Computed values

compound  symmetry  case  lab value  functional  result
Co2Si  Pnma  double counting: fixed, bands: pbesol, kelvin: 600  Co2Si (Pnma): band gap 0 eV (metallic, no gap)  PBEsol+DMFT at 600 K with a fixed double counting, paramagnetic  paramagnetic DMFT band gap 0.0 eV; m*/m_DFT from DMFT 1.60; electronic specific heat coefficient γ per formula unit from dynamical mean-field theory 14.4 mJ/(mol K²); largest long-lived local moment along one axis in paramagnetic DMFT 0.30 μB; maximum instantaneous local moment along a single axis (DMFT) 1.41 μB
CrVN  P4/nmm  double counting: following, bands: pbesol, kelvin: 600  -  PBEsol+DMFT at 600 K, paramagnetic  paramagnetic DMFT band gap 0.0 eV; m*/m_DFT from DMFT 1.32; electronic specific heat coefficient γ per formula unit from dynamical mean-field theory 4.4 mJ/(mol K²); largest long-lived local moment along one axis in paramagnetic DMFT 0.16 μB; maximum instantaneous local moment along a single axis (DMFT) 1.94 μB
tetragonal FePd2Al3  P4/mmm  double counting: fixed, bands: r2scan, kelvin: 600  -  r2SCAN+DMFT at 600 K with a fixed double counting, paramagnetic  paramagnetic DMFT band gap 0.0 eV; m*/m_DFT from DMFT 1.27; electronic specific heat coefficient γ per formula unit from dynamical mean-field theory 8.3 mJ/(mol K²); largest long-lived local moment along one axis in paramagnetic DMFT 0.26 μB; maximum instantaneous local moment along a single axis (DMFT) 1.58 μB
MoMnGe  Pnma  double counting: fixed, bands: pbesol, kelvin: 600  -  PBEsol+DMFT at 600 K with a fixed double counting, paramagnetic  paramagnetic DMFT band gap 0.0 eV; largest long-lived local moment along one axis in paramagnetic DMFT 2.55 μB; maximum instantaneous local moment along a single axis (DMFT) 2.99 μB
tetragonal ZrCoRh2  P4/mmm  double counting: fixed, bands: r2scan, kelvin: 600  -  r2SCAN+DMFT at 600 K with a fixed double counting, paramagnetic  paramagnetic DMFT band gap 0.0 eV; m*/m_DFT from DMFT 1.38; largest long-lived local moment along one axis in paramagnetic DMFT 0.43 μB; maximum instantaneous local moment along a single axis (DMFT) 1.51 μB
Mn2Fe3Al3  Immm  -  -  PBEsol+DMFT at 600 K with a fixed double counting, paramagnetic  paramagnetic DMFT band gap 0.0 eV; maximum instantaneous local moment along a single axis (DMFT) 3.18 μB; largest long-lived local moment along one axis in paramagnetic DMFT 2.80 μB
rhombohedral Fe5Co2  R-3m  -  -  r2SCAN+DMFT at 600 K with a fixed double counting, paramagnetic  paramagnetic DMFT band gap 0.0 eV; maximum instantaneous local moment along a single axis (DMFT) 2.56 μB; largest long-lived local moment along one axis in paramagnetic DMFT 2.21 μB
cubic Ta4Co8CuAl3  Pm-3m  -  -  PBEsol+DMFT at 600 K with a fixed double counting, paramagnetic  paramagnetic DMFT band gap 0.0 eV; m*/m_DFT from DMFT 1.80; electronic specific heat coefficient γ per formula unit from dynamical mean-field theory 93.0 mJ/(mol K²); maximum instantaneous local moment along a single axis (DMFT) 1.46 μB; largest long-lived local moment along one axis in paramagnetic DMFT 0.46 μB
cubic SrVO3  Pm-3m  double counting: fixed, bands: r2scan, kelvin: 600  -  r2SCAN+DMFT at 600 K with a fixed double counting, paramagnetic  paramagnetic DMFT band gap 0.0 eV; largest long-lived local moment along one axis in paramagnetic DMFT 0.35 μB; maximum instantaneous local moment along a single axis (DMFT) 1.59 μB
orthorhombic Mn3B4  Immm  j: 0.82, double counting: fixed, bands: r2scan, kelvin: 600  Mn3B4 (Immm): band gap 0 eV (metallic, no gap)  r2SCAN+DMFT at 600 K with J = 0.82 eV and a fixed double counting, paramagnetic  paramagnetic DMFT band gap 0.0 eV; largest long-lived local moment along one axis in paramagnetic DMFT 1.52 μB; maximum instantaneous local moment along a single axis (DMFT) 2.37 μB
cubic Ti3Mn3C  Fd-3m  double counting: fixed, bands: pbesol, kelvin: 600  -  PBEsol+DMFT at 600 K with a fixed double counting, paramagnetic  paramagnetic DMFT band gap 0.0 eV; m*/m_DFT from DMFT 2.26; electronic specific heat coefficient γ per formula unit from dynamical mean-field theory 53.5 mJ/(mol K²); largest long-lived local moment along one axis in paramagnetic DMFT 1.45 μB; maximum instantaneous local moment along a single axis (DMFT) 2.54 μB
Fe3CoAl4  P4/mmm  j: 0.65, double counting: fixed, bands: pbesol, kelvin: 600  -  PBEsol+DMFT at 600 K with J = 0.65 eV and a fixed double counting, paramagnetic  paramagnetic DMFT band gap 0.0 eV; m*/m_DFT from DMFT 2.53; electronic specific heat coefficient γ per formula unit from dynamical mean-field theory 59.5 mJ/(mol K²); largest long-lived local moment along one axis in paramagnetic DMFT 1.05 μB; maximum instantaneous local moment along a single axis (DMFT) 1.87 μB
rhombohedral Ni2Pd3  R-3m  double counting: fixed, bands: pbesol, kelvin: 600  -  PBEsol+DMFT at 600 K with a fixed double counting, paramagnetic  paramagnetic DMFT band gap 0.0 eV; m*/m_DFT from DMFT 2.11; electronic specific heat coefficient γ per formula unit from dynamical mean-field theory 66.1 mJ/(mol K²); largest long-lived local moment along one axis in paramagnetic DMFT 0.62 μB; maximum instantaneous local moment along a single axis (DMFT) 1.08 μB
tetragonal NiPdCu2  P4/mmm  double counting: fixed, bands: pbesol, kelvin: 600  -  PBEsol+DMFT at 600 K with a fixed double counting, paramagnetic  paramagnetic DMFT band gap 0.0 eV; m*/m_DFT from DMFT 1.66; electronic specific heat coefficient γ per formula unit from dynamical mean-field theory 10.4 mJ/(mol K²); largest long-lived local moment along one axis in paramagnetic DMFT 0.35 μB; maximum instantaneous local moment along a single axis (DMFT) 0.99 μB
TiFe3As4  Pm  double counting: fixed, bands: r2scan, kelvin: 600  -  r2SCAN+DMFT at 600 K with a fixed double counting, paramagnetic  paramagnetic DMFT band gap 0.0 eV; largest long-lived local moment along one axis in paramagnetic DMFT 0.76 μB; maximum instantaneous local moment along a single axis (DMFT) 1.88 μB
orthorhombic Pt2NiIn  Cmcm  -  -  PBEsol+DMFT at 600 K with a fixed double counting, paramagnetic  paramagnetic DMFT band gap 0.0 eV; m*/m_DFT from DMFT 1.80; electronic specific heat coefficient γ per formula unit from dynamical mean-field theory 18.1 mJ/(mol K²); maximum instantaneous local moment along a single axis (DMFT) 1.04 μB; largest long-lived local moment along one axis in paramagnetic DMFT 0.40 μB
rhombohedral NbCrC2  R-3m  double counting: fixed, bands: pbesol, kelvin: 600  -  PBEsol+DMFT at 600 K with a fixed double counting, paramagnetic  paramagnetic DMFT band gap 0.0 eV; m*/m_DFT from DMFT 2.50; electronic specific heat coefficient γ per formula unit from dynamical mean-field theory 23.6 mJ/(mol K²); largest long-lived local moment along one axis in paramagnetic DMFT 1.10 μB; maximum instantaneous local moment along a single axis (DMFT) 2.17 μB
cubic Cr4CH3  Pm-3m  double counting: fixed, bands: pbesol, kelvin: 600  -  PBEsol+DMFT at 600 K with a fixed double counting, paramagnetic  paramagnetic DMFT band gap 0.0 eV; m*/m_DFT from DMFT 1.84; electronic specific heat coefficient γ per formula unit from dynamical mean-field theory 26.8 mJ/(mol K²); largest long-lived local moment along one axis in paramagnetic DMFT 1.23 μB; maximum instantaneous local moment along a single axis (DMFT) 2.49 μB
monoclinic La2Co4Cu5Ag  C2/m  -  -  PBEsol+DMFT at 600 K with a fixed double counting, paramagnetic  paramagnetic DMFT band gap 0.0 eV; m*/m_DFT from DMFT 1.94; electronic specific heat coefficient γ per formula unit from dynamical mean-field theory 78.8 mJ/(mol K²); maximum instantaneous local moment along a single axis (DMFT) 1.61 μB; largest long-lived local moment along one axis in paramagnetic DMFT 0.82 μB
monoclinic NiTi6N7  C2/m  -  -  PBEsol+DMFT at 600 K with a fixed double counting, paramagnetic  paramagnetic DMFT band gap 0.0 eV; m*/m_DFT from DMFT 1.73; electronic specific heat coefficient γ per formula unit from dynamical mean-field theory 26.3 mJ/(mol K²); maximum instantaneous local moment along a single axis (DMFT) 1.43 μB; largest long-lived local moment along one axis in paramagnetic DMFT 1.08 μB
tetragonal Ca7LaCo8N8  P-4m2  -  -  r2SCAN+DMFT at 600 K with a fixed double counting, paramagnetic  paramagnetic DMFT band gap 0.0 eV; maximum instantaneous local moment along a single axis (DMFT) 1.64 μB; largest long-lived local moment along one axis in paramagnetic DMFT 1.06 μB